Calculated properties

* hexagonal lanthanum(III) oxide, point defect Mo_La: DD-RSH-CAM (remark: less sure for a partly filled d or f shell; r2SCAN misplaces the host's 4f levels; a charge may not be stable; the host's gap may be too wide) ε(-3/-2) − Ev 6.16 eV, Ec − ε(-3/-2) 0.12 eV
* the 180° domain wall on (11-20) in wurtzite BN, the armchair inversion boundary, at -4% biaxial strain across the polar axis: r2SCAN+rVV10 (remark: not checked against measurements) γDW 1127.9 mJ/m², barrier to domain-wall propagation by one step, whole wall moving together 1054.1 mJ/m², polarisation difference between the two domains separated by the wall 456.2 μC/cm2
* c-silicon, As_Si-Se_Si pair, μ_tot(q = +1) = 0 μB, μ_tot(q = 0) = 1 μB: r2SCAN + one-dimensional multiphonon theory with HSE06 coupling (remark: depends on the cell's size; from an extrapolated curve; other routes probably dominate; such values missed their lab check badly, and real capture can be far faster) electron-capture cross section of the +1 charge state at 300 K, direct multiphonon process 1.3e-14 cm²
* S/Al(111) with 7.3 S atoms nm⁻² adsorbed on the originally clean surface, surface unit cell of 0.83 nm²: r2SCAN+rVV10 (remark: a rebuilt layer, which a real surface needn't reach) average Bader charge on surface Al atoms with 1 added S, after surface modification 0.41 e, mean Al–Al back-bond length before modification, for back bonds that stay intact, surface Al bonded to 1 of the added S 2.834 Å, mean interatomic distance along intact Al–Al back bonds in the modified surface, for surface Al binding 1 added S 2.845 Å
* Ga-doped zinc-blende Al0.67Sc0.33N (25% of cations replaced), fully relaxed, single Al20Sc16Ga12N48 SQS: r2SCAN meta-GGA unit-cell parameter a 4.569 Å
* diamond-cubic germanium, N_Ge-v_Ge pair, μ_tot(q = -1) = 0 μB, μ_tot(q = -2) = 1 μB: DD-r2SCAN (remark: the spin is unsure; depends on the cell's size; such values missed their lab check) vertical emission energy for recombination of a conduction band electron with the defect in charge state -1 0.27 eV, vertical electron photoionization energy of the defect in charge state -2 0.38 eV, vertical optical emission energy, defect to valence band, charge -2 before capture 0.33 eV, vertical photoionization energy for hole emission from charge state -1 0.44 eV
* amorphous In-Zn oxide (In:Zn = 1:5), O atom (bonded to 1 In and 3 Zn; to 4 Zn without the defect; 3.87 Å from the defect) at interstitial H (charge -1; as a hydroxyl; nearest metals In at 2.3 Å, Zn at 2.4 Å, Zn at 2.5 Å, Zn at 2.5 Å and Zn at 2.6 Å): LAK on r2SCAN geometries (remark: such values missed their lab check; a learned potential made the glass; metals trap two of the electrons, and in HSE06 such forms are almost never as stable as charge +1) ¹⁷O quadrupolar coupling constant C_Q -1.75 MHz
* Σ83 (119)[1-10] symmetric tilt grain boundary in fluorite NiSi2: r2SCAN + Landauer transport (remark: this method missed its lab check on pure metals' clean boundaries; may not be converged) specific resistance 4.30 fΩ m², mean reflection coefficient for electrons 68.9 %, Landauer conductance divided by cross-sectional area 0.1604 ×10¹⁵ S/m²
* low quartz (silicon dioxide), C_Si-O_i pair, most stable configuration of each charge state: r2SCAN meta-GGA (remark: the supercell may bias an open shell's anisotropy; not checked against measurements) lowest diagonal component of the elastic dipole tensor in its principal axes, for charge state +1 and a Fermi level at the valence band edge (positive if it swells the crystal) -8.6 eV, middle of the three eigenvalues of the elastic dipole P, charge state q = +1, Fermi level pinned at the VBM, P > 0 for expansion -3.2 eV, largest principal value of the elastic dipole tensor in charge state +1 with the Fermi level at the VBM (positive for lattice expansion) 8.0 eV
* the aqueous cleavage of the Sc-O bond of Sc(OH)F(H2O)-OSc(OH)2(H2O) (a cluster model of Sc2O3) by HCl, 3 further explicit waters, etchant at 1 mol/L, its parts already together, a path on which the metal first binds the new group: ωB97M-V/C-PCM//B3LYP-D4 (remark: this method missed its lab check; the change with temperature is unreliable; the metal has fewer neighbors than in many solids, so may react far more easily than its film; the metal may hold too few waters; ωB97M-V's barriers on metals are below measured ones; forms with a further bridge, which can be much lower, were left out) base-10 logarithm of the per-bond Eyring rate in s⁻¹ at 80 °C and a pre-associated etchant concentration of 1 mol L⁻¹ 2.6
* reaction NbCp(CO)4(g) + 2/3 Si3H8(g) → NbSi2(s) + 5/3 CH3CCH(g) + 4 CO(g) + 11/6 H2(g): ωB97M-V with measured sublimation enthalpies and rev-vdW-DF2's formation energy of the solid (remark: this method missed its lab check) ΔrH(298 K) 1.58 eV
* gas-phase reaction AlH(CH3)Br → Al(CH3)Br + H: a collision-limit estimate on r2SCAN-D4//PBE0-D3(BJ) with Lindemann falloff (remark: not checked against measurements) log10(k_max / s⁻¹) at 300 °C in 100 Pa N2, with k_max an upper bound on the rate constant -13.9
* a-Al2O3 with OH coverage of 7.2 nm⁻², surface O atom (bonded to H and Al, and to W of the adsorbate; 0.6 Å below the adsorbate-free surface's top heavy atom) beside reacted W(NtBu)2(NMe2)2 (turned into C12H31N4W (with H from the slab, on O)), adsorbed at an areal density of 0.45/nm²: r2SCAN on r2SCAN+rVV10 geometries (remark: one small patch, and a learned potential made the glass; the surface is metastable, as it has a lower form; other products may be lower) ground-state Bader charge of O -1.39 e, Q_Bader of O (final state, incl. core-hole charge) -0.90 e
* an adatom of Ti on free-standing monolayer 2H-MoSe2: r2SCAN+rVV10 q at EF = E_VBM + Eg/2 0.00 e
* rutile-type TiO2(110) fluorinated to 5.2 terminal F and 5.2 bridging F per square nanometer, etch step *TiF2 + HCl(g) → *TiF2-Cl + H (on 1 O) (HCl splitting its H-Cl bond), 1.15 nm² cell, site where one titanium atom initially has bonds of 1.86, 1.90, 1.90 and 2.02 Å to oxygen and 1.97 and 1.97 Å to fluorine: transition-state theory on ωB97M-V//r2SCAN+rVV10 (remark: not checked against measurements; a lower path may exist; a surface atom is also pulled from its site; sensitive to the slab's thickness; the surface is metastable, as it has a lower form) log10 of the rate of passing over the activation barrier in s⁻¹ per available site, gas reactant at 1 Torr, 25 °C -22.3, log10 of the rate of passing over the activation barrier in s⁻¹ per available site, gas reactant at 1 Torr, 250 °C -11.9, log10 of the rate of passing over the activation barrier in s⁻¹ per available site, gas reactant at 1 Torr, 600 °C -6.3, lg(k/s⁻¹) at 25 °C, reactant already adsorbed -16.4, lg(k/s⁻¹) at 250 °C, reactant already adsorbed -4.8
* non-crystalline In–Ga–Zn oxide with [In]:[Ga]:[Zn] = 1:4:1, Zn atom (bonded to 5 O; 3.78 Å from the defect) at an O vacancy (charge +2; the missing O was bonded to 2 In and 1 Ga; nearest metals Ga at 2.2 Å, In at 2.5 Å, In at 2.6 Å, Ga at 3.1 Å and In at 3.4 Å): r2SCAN meta-GGA (remark: such values missed their lab check; a learned potential made the glass) electric quadrupole interaction constant C_Q(⁶⁷Zn) 14.5 MHz, asymmetry parameter of the nuclear quadrupole interaction 0.61